DFT results

With PBEsol, we obtain for tetragonal Au₂NiO₂Se₂Sr₂ in I4/mmm, no. 139 (constrained to the Sr₂Ag₂NiO₂Se₂ lattice) a lowest optical-branch frequency at the BZ center (negative for an imaginary mode) of -54.95 1/cm.
With PBEsol, we obtain for LiZnN in F-43m (+1% uniaxial strain along [111]) a lowest optical-branch frequency at the BZ center (negative for an imaginary mode) of 326.2 1/cm, a lattice thermal conductivity at 300 K, averaged over x, y and z of 14.55 W m⁻¹ K⁻¹, a lattice thermal conductivity perpendicular to the c axis at 300 K of 14.62 W m⁻¹ K⁻¹, a lattice thermal conductivity parallel to c (300 K) of 14.43 W m⁻¹ K⁻¹ and a Tr(κL)/3 at 300 K with zero isotopic mass variance of 16.98 W m⁻¹ K⁻¹.
With PBEsol, we obtain for orthorhombic BrCl₅Fr₂Mn₂ in Amm2, no. 38 (remark: not the ground state) a volume per atom of 29.2 Å³ per atom.
Calculations on monoclinic Cs₂InScTe₄ in C2, no. 5 with PET-OMat-S (machine-learned potential) yield a formation energy of -0.99 eV/atom.
With PBEsol, we obtain for tetragonal RuTa₂ in I4/mmm, no. 139 a resistivity ρ at 300 K of 51.7 μΩ-cm.
Calculations on trigonal AlBN₂ in P3m1, no. 156 (at 4 gigapascals) with r²SCAN yield a length of lattice vector a of 2.842 angstrom, a lattice parameter c of 4.630 angstrom, a volumetric mass density of 3.375 g/cm^3, an average nearest-neighbor distance ⟨dNN⟩ of 1.635 angstrom, a minimum first-shell coordination distance d_min of B of 1.513 angstrom and a maximum distance from B to its first-shell neighbors of 1.513 angstrom.
Calculations on LaZnSi in P63/mmc with MVS yield a density of states within about 0.2 eV of the Fermi energy of 0.698 states/eV per atom.
Calculations on monoclinic Rb₂CN₂ (rubidium carbodiimide) in C2/m, no. 12 with PBEsol yield a volume per atom of 20.1 Å³ per atom.
With HSE06, we obtain for orthorhombic GeMo₂Si in Pmmm, no. 47 an isotropic aggregate VS of 2.706 km s⁻¹ and a Debye characteristic temperature from elastic data of 370.0 K.
With PET-OMat-S (machine-learned potential), we obtain for Nb4C2SnS in P-6m2 a lowest optical-branch frequency at the BZ center (negative for an imaginary mode) of 81.24 1/cm.
Calculations on tetragonal AlHO₃Sr₂ in I4mm, no. 107 with r2SCAN+rVV10 yield a computed energy band gap of 4.24 eV.
With PBEsol+U, we obtain for Pb2TiZrO6 in P4mm a volume per atom of 13.4 Å³ per atom.